Simulation summary

| formula | case | method | remark | result |
|---|---|---|---|---|
| amorphous SiO2 with 4.1 F per nm² | C atom (in C4H8O; bonded to 3 H and C) of reacted butanal (inserted into a surface Si-O bond), coverage 0.69 per nm² | r2SCAN+rVV10 | one small patch, and a learned potential made the glass; the surface is metastable, as it has a lower form; other products may be lower | bonded C–H distance 1.09 Å; r(C-C) 1.52 Å; z coordinate relative to the highest non-hydrogen atom of the slab without adsorbate 2.7 Å |
| clean Ru(0001) surface | C atom (bonded to 3 H and N) of intact adsorbed MeNH2, adsorbed at a surface density of 0.99 × 10¹⁴ per cm² | r2SCAN+rVV10 | - | bonded C–H distance 1.09 Å; bonded C–N distance 1.48 Å; z coordinate relative to the highest non-hydrogen atom of the slab without adsorbate 3.0 Å |
| amorphous Si3N4 with 4.3 NH2 and 4.3 NH per nm² | C atom (bonded to H and 2 C; one of 4 alike) of intact adsorbed MgCp2, coverage 0.86 per nm² | r2SCAN+rVV10 | one small patch, and a learned potential made the glass; the surface is metastable, as it has a lower form; partly dissociated, with a bond stretched by over 18% | bonded C–H distance 1.08 Å; shortest C–C bond 1.40 Å; length of the longest carbon–carbon bond 1.42 Å; z coordinate relative to the highest non-hydrogen atom of the slab without adsorbate 1.2 Å |
| hydroxylated wurtzite ZnO(0001), with 5.6 bridging OH per nm² | C atom (in C6H6N; bonded to H and 2 C; one of 5 alike) of the adsorbed product of the step OH* + aniline → NHPh* + H2O, coverage 0.92 per nm² | r2SCAN+rVV10 | the slab has an unscreened polarization field; the product may have lower forms | bonded C–H distance 1.09 Å; shortest C–C bond 1.38 Å; length of the longest carbon–carbon bond 1.42 Å; z coordinate relative to the highest non-hydrogen atom of the slab without adsorbate 2.4 Å |
| clean (001)-oriented monoclinic HfO2 surface | C atom (in C2H5S; bonded to 2 H, C and S) of reacted EtSH (split into C2H5S (on Hf) and H (on O)), adsorbed at a surface density of 0.95 × 10¹⁴ per cm² | r2SCAN+rVV10 | the surface is metastable, as it has a lower form; other products may be lower | bonded C–H distance 1.09 Å; r(C-C) 1.52 Å; bonded C–S distance 1.83 Å; z coordinate relative to the highest non-hydrogen atom of the slab without adsorbate 2.1 Å |
| gaseous trimethyl(trimethylphosphine)gold (AuMe3(PMe3)) | C atom (bonded to 3 H and P; one of 3 alike), single molecule in vacuum | r2SCAN+rVV10 | - | bonded C–H distance 1.09 Å; bonded C–P distance 1.82 Å |
| hydroxylated α-Al2O3 (0001) facet with bridge-bonded OH at a surface concentration of 15.3/nm² | C atom (in C8H8O2Ru; bonded to H, 2 C and Ru; C-C 1.43 to 1.52 Å, C-Ru 2.25 Å; one of 2 alike) of the adsorbed product of the step Ru(chd)(CO)3 → Ru(chd)(CO)2* + CO (chd = 1,3-cyclohexadiene), adsorbed at a surface density of 0.73 × 10¹⁴ per cm² | r2SCAN+rVV10 | the product may have lower forms | bonded C–H distance 1.09 Å; z coordinate relative to the highest non-hydrogen atom of the slab without adsorbate 2.9 Å |
| amorphous InGaZnO4 surface with OH at an areal density of 6.9 nm⁻² | C atom (in C5HF6O2; bonded to H and 2 C) of reacted hexafluoroacetylacetone (enol) (split into C5HF6O2 (on Ga) and H (on O)), adsorbed at a surface density of 0.86 × 10¹⁴ per cm² | r2SCAN+rVV10 | one small patch, and a learned potential made the glass; the surface is metastable, as it has a lower form; other products may be lower | bonded C–H distance 1.08 Å; shortest C–C bond 1.38 Å; length of the longest carbon–carbon bond 1.41 Å; z coordinate relative to the highest non-hydrogen atom of the slab without adsorbate 1.7 Å |
| Ir(111), with a quarter layer of O in fcc hollows (2×2) | C atom (bonded to 3 H and Si; one of 3 alike) of intact adsorbed SiMe3Cl, coverage 0.98 per nm² | r2SCAN+rVV10 | at best metastable, as a reacted form is lower | bonded C–H distance 1.09 Å; bonded C–Si distance 1.85 Å; z coordinate relative to the highest non-hydrogen atom of the slab without adsorbate 2.8 Å |
| bare (010) surface of NiSi (space group Pnma, b < a and b < c) | C atom (in C2H6Al; bonded to 3 H and Al) of reacted AlMe3 (split into C2H6Al (on Ni and Si) and CH3 (on Si)), adsorbed at a surface density of 0.89 × 10¹⁴ per cm² | r2SCAN+rVV10 | the thin slab distorts; the surface is metastable, as it has a lower form; other products may be lower | bonded C–H distance 1.09 Å; bonded C–Al distance 1.95 Å; z coordinate relative to the highest non-hydrogen atom of the slab without adsorbate 3.6 Å |
| silicon (100) surface (2×1) whose dimers each carry one hydrogen atom and one OH group, with all the groups on the same side of the row | C atom (bonded to 3 H and C; one of 2 alike) of intact adsorbed AlMe2(OiPr), adsorbed at a surface density of 0.85 × 10¹⁴ per cm² | r2SCAN+rVV10 | - | bonded C–H distance 1.09 Å; r(C-C) 1.52 Å; z coordinate relative to the highest non-hydrogen atom of the slab without adsorbate 2.6 Å |
| clean Mo(110) surface | C atom (in C11H13Hf; bonded to H, 2 C and Hf; one of 9 alike) of reacted HfCp2Me2 (split into C11H13Hf (on Mo) and CH3 (on Mo)), adsorbed at a surface density of 0.89 × 10¹⁴ per cm² | r2SCAN+rVV10 | other products may be lower | bonded C–H distance 1.09 Å; shortest C–C bond 1.41 Å; length of the longest carbon–carbon bond 1.42 Å; bonded C–Hf distance 2.54 Å; z coordinate relative to the highest non-hydrogen atom of the slab without adsorbate 3.2 Å |